Computed values

Q: What does PBEsol give for Si: silicon with 1 Pt and 3 H added, in charge state +1, structure b82d60?
A: The energy referenced to the starting point is -0.35 eV.

Task: estimate the r²SCAN+rVV10 result for RbGeBr3 (Pc).
Answer: E_f -1.2 eV/atom

Q: What does r²SCAN+rVV10 give for AgTi2TaS6 (P3m1)?
A: The E_f is -1.3 eV/atom.

Q: What does GGA-PBEsol give for a 4 um, 6E16/cm3 doped 3C-SiC drift region?
A: The formation energy with respect to the binary compounds is 0.0 meV atom⁻¹.

Task: estimate the r²SCAN+rVV10 result for AgNbTe2 (P63mc).
Answer: ρ_calc 7.63 g/cm3 and cohesion energy 4.05 eV/atom

Task: estimate the r²SCAN result for Sc3Mg2Hf2Al13 (P4mm).
Answer: E_f -0.4 eV/atom

Q: What does the learned potential PET-MAD, at its own relaxed structure and not DFT's give for CsCuTiBr6 (P1)?
A: The MLIP-relaxed volume is 31.71 A^3/atom, the ΔEf (MLIP-only relaxation) is -1.326 eV/atom and the ML-predicted energy above hull at the ML-relaxed geometry is 17 meV atom⁻¹.

Q: What does r²SCAN+rVV10 give for Ba3OTe (Pnma)?
A: The cell volume per atom is 33 A^3/atom.

Task: estimate the r²SCAN result for the (111) SrAuPb surface (F-43m).
Answer: specific surface energy 0.6 J m-2

Q: What does HSE give for BaLuInO4 (Pnma)?
A: The computed direct gap Eg^dir is 4.40 eV.

Q: What does PBEsol give for MgO: MgO with 2 B and 1 C added, and 1 Mg removed, in charge state −2, structure 0fda15?
A: The energy referenced to the starting point is -0.17 eV.

Task: estimate the r²SCAN result for LaNi4In (F-43m).
Answer: signed distance to the hull of all other phases (positive above) 42 meV atom⁻¹ and total density of states (TDOS) at EF 0.51 per eV per atom